{"compound": "monoclinic Ag2HgS2SnTe2", "space_group": "C2, monoclinic", "method": "r2SCAN+rVV10", "bulk modulus B [GPa]": 43}
{"compound": "cubic Os4Si4Th3", "space_group": "I-43m, cubic", "method": "r2SCAN", "formation energy from the elements [eV per atom]": -0.71}
{"compound": "monoclinic O7P2Ti", "space_group": "P21/c, monoclinic", "method": "r2SCAN+rVV10", "formation energy from the elements [eV per atom]": -2.73}
{"compound": "rhombohedral C3NSc2W2", "space_group": "R-3m, rhombohedral", "method": "r2SCAN", "formation energy from the elements [eV per atom]": -0.75}
{"compound": "hexagonal B4Re3", "space_group": "P63/mmc, hexagonal", "system": "(20-21)-oriented surface", "method": "PBEsol", "surface energy σ [J/m²]": 3.71}
{"compound": "orthorhombic Au2Ge5", "space_group": "Pmma, orthorhombic", "method": "r2SCAN", "D_calc [g/cm³]": 8.34, "formation energy with respect to competing phases [meV per atom]": 70, "cohesion energy [eV per atom]": 3.68, "DOS at the Fermi level [per eV per atom]": 0.23}
{"compound": "orthorhombic MoWZr", "space_group": "Imma, orthorhombic", "system": "(011)-oriented surface", "method": "PBEsol", "E_vac − EF [eV]": 3.21}
{"compound": "tetragonal LiO6Sr2Tc", "space_group": "I4/m, tetragonal", "method": "r2SCAN", "high-frequency dielectric constant ε∞ (r2SCAN)": 5.24}
{"compound": "AgGaTe2", "space_group": "P-4m2", "method": "r2SCAN", "D_calc [g/cm³]": 5.85, "formation energy with respect to competing phases [meV per atom]": 32, "cohesion energy [eV per atom]": 2.87, "observed": "AgGaTe2 (I-42d): cohesive energy = 2.81 eV per atom (mass spectrometry); AgGaTe2 (chalcopyrite, I-42d): density = 5.96 g/cm³"}
{"compound": "orthorhombic CaMg5MnO8", "space_group": "Immm, orthorhombic", "system": "ion: Cu, by: interstitial, directions: 1", "method": "HSE06 (on a learned potential's structures, which DFT didn't relax again where its forces were small, with any size correction from that potential's own relaxations, and in HSE06's lattice)", "remark": "here with no correction for the supercell's size", "HSE06 diffusion barrier for interstitial copper along the most favourable path [eV]": 5.77}
{"compound": "Ca3Ge3Lu2O12 garnet", "system": "(211)-oriented surface", "method": "r2SCAN", "remark": "may be polar", "surface energy σ [J/m²]": 1.87}
{"compound": "monoclinic O6PbZr2", "space_group": "P21/c, monoclinic", "method": "r2SCAN", "formation energy from the elements [eV per atom]": -2.79}
{"compound": "IrOsSbTeS2", "space_group": "P21", "method": "r2SCAN+rVV10", "shear modulus G [GPa]": 106, "Young's modulus E [GPa]": 261}
{"compound": "orthorhombic O12Tl2W3", "space_group": "Pbcn, orthorhombic", "method": "r2SCAN+U", "calculated E_gap [eV]": 3.66}
{"compound": "ZrCuSiAs-type AsLaOZn", "space_group": "P4/nmm, tetragonal", "system": "(102)-oriented surface", "method": "r2SCAN", "remark": "on (102), nearest to La and O", "EFS(CH4 dissociation, adjacent fragments, r²SCAN) [eV]": 1.05}
{"compound": "orthorhombic Hf2Re5WY", "space_group": "Cmcm, orthorhombic", "system": "(401)-oriented surface", "method": "r2SCAN", "surface energy σ [J/m²]": 2.96}
{"compound": "orthorhombic CSi", "space_group": "Pnma, orthorhombic", "method": "r2SCAN", "D_calc [g/cm³]": 3.14, "cohesion energy [eV per atom]": 6.37, "observed": "CSi (alpha, wurtzite, P63mc): density = 3.21 g/cm³ (300 K); CSi (phase not stated): cohesive energy = 295 kcal/mol, or 6.4 eV per atom (four-coordinate structure)"}
{"compound": "Be31InPTe31", "space_group": "P1", "method": "HSE06", "calculated E_gap [eV]": 2.60}
{"compound": "cubic HgPb3", "space_group": "Pm-3m, cubic", "method": "r2SCAN", "D_calc [g/cm³]": 11.61, "formation energy with respect to competing phases [meV per atom]": 22, "cohesion energy [eV per atom]": 2.21, "DOS at the Fermi level [per eV per atom]": 0.46}
{"compound": "monoclinic Ba8GeMo7O32", "space_group": "P2, monoclinic", "method": "r2SCAN+U", "volume [Å³ per atom]": 16.8}
{"compound": "rhombohedral B2Ba2CaN4", "space_group": "R-3m, rhombohedral", "method": "HSE06", "calculated Eg (with SOC) [eV]": 3.25}
{"compound": "K3GeTe3", "space_group": "C2/c", "method": "DD-r2SCANH with spin-orbit coupling", "excess of the smallest direct bandgap over the fundamental bandgap at the DD-r2SCANH level [eV]": 0.02}
{"compound": "Na3As", "space_group": "P63/m", "method": "r2SCAN+rVV10", "D_calc [g/cm³]": 2.02, "cohesion energy [eV per atom]": 2.09, "DOS at the Fermi level [per eV per atom]": 0.027, "observed": "Na3As (hexagonal, P63/mmc): density = 2.328 g/cm³"}
{"compound": "tetragonal BeMgSe2", "space_group": "I-42d, tetragonal", "method": "r2SCAN+rVV10", "volume [Å³ per atom]": 21.1}
{"compound": "tetragonal Ag8Be5Ge4Li2S20Si", "space_group": "I-4, tetragonal", "system": "point defect Ga_Ge", "method": "the study of a defect in DD-RSH-CAM (with r2SCAN's lattice and size correction)", "EC − ED (DD-RSH-CAM) [eV]": 3.19, "defect acceptor ionization energy EA − EV from DD-RSH-CAM [eV]": 0.65, "deepest defect level from the nearest band edge (DD-RSH-CAM) [eV]": 0.65}
{"compound": "orthorhombic Li5N3Ti", "space_group": "Imm2, orthorhombic", "method": "r2SCANh", "formation energy from the elements [eV per atom]": -1.00}
{"compound": "W18Si36H", "space_group": "Pmm2", "system": "no spin", "method": "r2SCAN", "volume [Å³ per atom]": 13.2}
{"compound": "tetragonal La2O2Te", "space_group": "I4/mmm, tetragonal", "method": "r2SCAN", "average surface energy γ_avg of the Wulff particle [J/m²]": 0.72, "Wulff shape flatness": 1.35, "particle elongation (Gibbs–Wulff construction)": 1, "Wulff shape sphericity Ψ": 0.90, "energy of formation of a 5 nm nanocrystal [eV per atom]": -3.167}
{"compound": "orthorhombic CoGe2Tc5", "space_group": "Amm2, orthorhombic", "method": "r2SCAN", "bulk modulus B [GPa]": 240}
{"compound": "tetragonal Bi4CsHf2NaTa32", "space_group": "P4mm, tetragonal", "method": "r2SCAN+rVV10", "average surface energy γ_avg of the Wulff particle [J/m²]": 0.45, "dominant facet family's share of the equilibrium crystal shape (ECS) area [%]": 85, "Wulff shape flatness": 10.60, "particle elongation (Gibbs–Wulff construction)": 1, "Wulff shape sphericity Ψ": 0.42}
{"compound": "hexagonal CsCu3Ge3Sc12Te12", "space_group": "P-62m, hexagonal", "method": "r2SCAN", "shear modulus G [GPa]": 16, "Young's modulus E [GPa]": 41}
{"compound": "orthorhombic ordered BeTe0.25S0.75", "space_group": "Pmn21, orthorhombic", "method": "HSE06", "volume [Å³ per atom]": 16.1}